{"formula": "MgCd3Te4", "sg": "I-42m", "case": "interstitial H", "xc": "r²SCAN+rVV10, against HSE06's band edges", "defect's donor level, below the conduction-band bottom [eV]": 0.80, "defect's acceptor level, above the valence-band top [eV]": 1.21, "defect's deepest level, from the nearer band edge [eV]": 0.80, "formation energy of interstitial H⁺ at the valence-band top [eV]": 0.93}
{"formula": "La2SbTe", "sg": "R-3m", "xc": "LDA", "bulk modulus [GPa]": 64}
{"formula": "Ge1 Pd3 Sn2", "sg": "Pnma", "xc": "r2SCAN", "density [g/cm³]": 9.48, "energy above competing phases [meV/atom]": 3, "cohesive energy [eV/atom]": 4.26, "states at Fermi level [per eV per atom]": 0.26}
{"formula": "SrZnO2", "sg": "Pnma", "case": "(101) surface", "xc": "r2SCAN", "ionization potential [eV]": 4.26}
{"formula": "Rh2 Sn1 Ti1", "sg": "I4/mmm", "xc": "r2SCAN", "bulk modulus [GPa]": 203}